Computed values

At the DFT (LDA) level, tetragonal WZnAl$_2$(100) [I$\bar{4}$m2] (7.4 Å thick film) shows a workfunction of 4.53 eV.

At the DFT-PBEsol level, Pb on the Bi site (next to 4 Se and 2 Te) in monoclinic Bi$_3$TeSe$_3$ [P2$_1$/m] (1 out of 12) shows a ΔE$_{sub}$ of -0.46 eV.

At the r2SCAN+SOC level, rhombohedral Ga$_3$B$_2$P$_3$Sb$_2$ [R3m] shows a mean density of states in a window of roughly ±0.2 eV centred on E$_F$ of 0.102 states/eV per atom.

According to MACE-MPA-0 (machine-learned potential), a neutral Co-on-Zn antisite in MnRhCoZn [F-43m] (32-atom cell, from the pure elements) has a formation energy of 0.93 eV.

At the hybrid DFT (HSE06) level, orthorhombic Sr$_2$CdAs$_2$(100) [Cmc2$_1$] (8.8 Å thick film) shows an average nearest-neighbor distance of 2.810 angstrom, an extent of the slab's atomic coordinates along the surface normal of 7.144 angstrom and a shortest interatomic distance of 2.622 angstrom.

According to DFT-PBEsol, a neutral Au vacancy (site 2 of 3) in Au5Ag6Cu [Immm] (36-atom cell) has a mean density of states in a window of roughly ±0.4 eV centred on E$_F$ of 0.272 states/eV per atom.

At the DFT-PBEsol level, monoclinic LiPrO$_2$(001) [P2$_1$/c] (5.5 Å thick film) shows a maximum atom-resolved spin moment of 1.768 Bohr magnetons.

According to DFT (LDA), hexagonal Cr$_4$ZnC$_2$P(11$\bar{2}$0) [P$\bar{6}$m2] (4.3 Å thick film) has a workfunction of 4.51 eV.

According to DFT-PBEsol, triclinic CuPbAsO$_4$(010) [P$\bar{1}$] (11.4 Å thick film) has an ionization potential (IP) of 5.67 eV.

At the DFT (r2SCAN) level, the (11-20) surface of CaMg5P4 [P-3m1] (4.2 Å film) shows an ionization potential (IP) of 4.62 eV.

According to DFT-PBEsol, N on the O site in rhombohedral Ba$_2$ScBiO$_6$ [R$\bar{3}$] (1 out of 18) has a lattice parameter a of 5.911 angstrom, a c lattice constant of 14.49 angstrom, an average distance from the impurity site to the 2 nearest atoms of 2.143 angstrom and a ΔV$_{atom}$/V$_{atom}$ of 0.697 %.

According to hybrid DFT (HSE06), rhombohedral Au$_2$SbTe(11$\bar{2}$0) [R$\bar{3}$m] (8.1 Å thick film) (remark: doubtful) has a mean density of states in a window of roughly ±0.2 eV centred on E$_F$ of 0.396 states/eV per atom.

According to DFT (LDA), rhombohedral InAl$_3$As$_2$Sb$_2$(11$\bar{2}$0) [R3m] (6.4 Å thick film) (remark: doubtful: it includes the strain energy of another functional's geometry) has a γ$_{surf}$ of 0.74 J/m^2.

According to DFT-PBEsol, a neutral vacancy on the Zr sublattice (site 2 of 5) in tetragonal Zr$_{12}$AgAl$_3$ [P4/mmm] (32-atom simulation cell, with respect to the elemental phases) has a formation energy of 2.13 eV.

According to hybrid DFT (HSE06), monoclinic CdZn$_5$S$_3$Se$_3$ [Cm] has a lattice parameter a of 14.77 angstrom, a b-axis lattice constant of 3.979 angstrom and a c lattice constant of 9.511 angstrom.

According to DFT-PBEsol, monoclinic InAl$_4$P$_2$As$_3$(010) [Cm] (8.0 Å thick film) has a γ$_{surf}$ of 0.80 J/m^2.